r2SCAN meta-GGA run on ZrHfO₄ [Pc, monoclinic], Y replacing Hf (Y_Hf), spin-polarized, total moment 1 μB at charge state 0 and 0 μB at charge state -1 (remark: the same atoms are lower as another defect; the host itself traps this carrier about as well; this method missed its lab check) finished: (−/0) level relative to the valence band maximum = 0.04 eV, (−/0) level's depth below the conduction band minimum = 4.42 eV
HISS run on GaN, Os replacing Ga (Os_Ga), spin-polarized, total moment 0 μB at charge state +1 and 1 μB at charge state 0 (remark: this method missed its lab check) finished: (0/+) level relative to the valence band maximum = 3.16 eV, (0/+) level's depth below the conduction band minimum = 0.90 eV
r2SCAN with HSE06 band edges run on 4H-SiC, interstitial F (Fᵢ) (remark: a lower state may be missing; the host's gap may be too narrow) finished: (−/+) level relative to the valence band maximum = 0.99 eV, (−/+) level's depth below the conduction band minimum = 2.15 eV
r2SCAN meta-GGA run on monoclinic HfO₂, Ti-N pair (Ti_Hf–N_O), lowest formation energy configuration for each q (remark: not checked against measurements) finished: (2+/3+) level relative to the valence band maximum = 0.75 eV, ∂(ε(+3/+2) − E_VBM)/∂P = -12 meV/GPa, d[E_C − ε(+3/+2)]/dP = 18 meV/GPa
r2SCAN meta-GGA run on β-Si₃N₄ [P6₃/m, hexagonal], vacancy-Ge pair (Vac_N–Ge_Si), nitrogen site having 3 silicon neighbours, mean distance 1.73 Å, excess of spin-up over spin-down worth 0 μB at charge +1 and 1 μB at charge 0, charge +1 relaxed to a metastable form (remark: this method missed its lab check) finished: (0/+) level relative to the valence band maximum = 1.93 eV, (0/+) level's depth below the conduction band minimum = 3.06 eV
r2SCAN meta-GGA run on m-ZrO₂, O-Cl pair (Oᵢ–Cl_O), lowest formation energy configuration for each q (remark: one charge would lose its carrier to a band; not checked against measurements) finished: (2−/−) level relative to the valence band maximum = 4.28 eV, ∂(ε(-1/-2) − E_VBM)/∂P = 18 meV/GPa, d[E_C − ε(-1/-2)]/dP = -17 meV/GPa
HISS run on low quartz (SiO₂), Re replacing Si (Re_Si), spin-polarized, total moment 2 μB at charge state +1 and 1 μB at charge state 0 (remark: this method missed its lab check) finished: (0/+) level relative to the valence band maximum = 4.43 eV, (0/+) level's depth below the conduction band minimum = 4.54 eV
HSE06 hybrid DFT run on single Hf vacancy in a freestanding 1T-HfS₂ monolayer (remark: such values missed their lab check) finished: (2−/0) level relative to the valence band maximum = 1.65 eV, (2−/0) level's depth below the conduction band minimum = 0.54 eV, position of the 0/-2 defect transition level relative to E_vac = -5.41 eV
DD-r2SCAN run on Si, F-Au pair (Fᵢ–Au_Si), spin-polarized, total moment 1 μB at charge state +1 and 2 μB at charge state 0 (remark: it has rearranged away from the named sites; the spin is unsure) finished: (0/+) level relative to the valence band maximum = 0.34 eV, (0/+) level's depth below the conduction band minimum = 0.80 eV
DD-RSH-CAM run on beta-Ga₂O₃, B replacing Ga (B_Ga), 4i lattice site, nearest-neighbour shell of 4 O atoms, mean separation 1.85 Å (remark: the carriers may be the host's own; a charge may not be stable; the host's gap may be too wide) finished: (+/2+) level relative to the valence band maximum = 1.33 eV, (+/2+) level's depth below the conduction band minimum = 4.42 eV
HSE06 hybrid DFT run on Mn_W+V_Se defect complex in free-standing 2H-WSe₂ single layer (remark: such values missed their lab check) finished: (2−/−) level relative to the valence band maximum = 2.24 eV, (2−/−) level's depth below the conduction band minimum = -0.16 eV, position of the -1/-2 defect transition level relative to E_vac = -3.24 eV
G₀W₀@r2SCAN + r2SCAN relaxation energies run on α-Al₂O₃ [R-3c, rhombohedral], P replacing Al (P_Al) (remark: the host's gap may be too narrow; not converged with the cell's size; not checked against measurements) finished: (0/2+) level relative to the valence band maximum = 5.47 eV, (−/0) level relative to the valence band maximum = 7.13 eV, (2−/−) level relative to the valence band maximum = 6.98 eV
DD-RSH-CAM run on Al₇ScN₈ [Cm, monoclinic], Zr replacing Al (Zr_Al), chemically ordered alloy, 2a site, 4 N neighbors, mean bond length 1.91 Å (remark: less sure for a partly filled d or f shell; this method missed its lab check) finished: (0/+) level relative to the valence band maximum = 4.85 eV, (0/+) level's depth below the conduction band minimum = 1.16 eV, (−/0) level relative to the valence band maximum = 5.29 eV, (−/0) level's depth below the conduction band minimum = 0.72 eV
r2SCAN+rVV10 + SOC run on Sn_Mo+V_S defect complex in free-standing 2H-MoS₂ single layer (remark: such values missed their lab check) finished: (0/+) level relative to the valence band maximum = 0.05 eV, (0/+) level's depth below the conduction band minimum = 1.68 eV, position of the +1/0 defect transition level relative to E_vac = -6.07 eV, (−/0) level relative to the valence band maximum = 0.94 eV, (−/0) level's depth below the conduction band minimum = 0.79 eV, position of the 0/-1 defect transition level relative to E_vac = -5.19 eV
HSE06 hybrid DFT run on ZrPbO₃ [Pbam, orthorhombic], Al replacing Pb (Al_Pb), 4h site, CN = 8 (O), d_avg = 2.73 Å (remark: a lower state may be missing; a charge may not be stable; the host's gap is unsure; not checked against measurements) finished: (0/+) level relative to the valence band maximum = 3.73 eV, (0/+) level's depth below the conduction band minimum = 0.15 eV, (−/0) level relative to the valence band maximum = 3.83 eV, (−/0) level's depth below the conduction band minimum = 0.05 eV
DD-r2SCAN run on ZnGaInO₄ [P2/m, monoclinic], H-vacancy pair (Hᵢ–Vac_In), cation-ordered structure, lowest-energy configuration for each charge state (remark: not checked against measurements) finished: (2−/−) level relative to the valence band maximum = 1.92 eV, ∂(ε(-1/-2) − E_VBM)/∂P = -6 meV/GPa, d[E_C − ε(-1/-2)]/dP = 29 meV/GPa
DD-RSH-CAM run on ceria (CeO₂) [Fm-3m, cubic], As replacing O (As_O) (remark: r2SCAN misplaces the host's 4f levels; a lower state may be missing; this method missed its lab check) finished: (+/3+) level relative to the valence band maximum = 3.33 eV, (+/3+) level's depth below the conduction band minimum = 1.80 eV
r2SCAN with HSE06 band edges run on ferroelectric LiNbO3 [R3c], Ru on Nb's site (remark: less sure for a partly filled d or f shell; the host's gap is unsure) finished: (0/+) level relative to the valence band maximum = 1.72 eV, (0/+) level's depth below the conduction band minimum = 3.31 eV, (−/0) level relative to the valence band maximum = 3.19 eV, (−/0) level's depth below the conduction band minimum = 1.84 eV, (2−/−) level relative to the valence band maximum = 3.54 eV, (2−/−) level's depth below the conduction band minimum = 1.49 eV
r2SCAN with HSE06 band edges run on CuAu-ordered GaAlAs2 [P-4m2], Ti on Al's site, an ordered alloy (remark: less sure for a partly filled d or f shell; this method missed its lab check) finished: (0/+) level relative to the valence band maximum = 0.76 eV, (0/+) level's depth below the conduction band minimum = 1.08 eV, (−/0) level relative to the valence band maximum = 1.49 eV, (−/0) level's depth below the conduction band minimum = 0.36 eV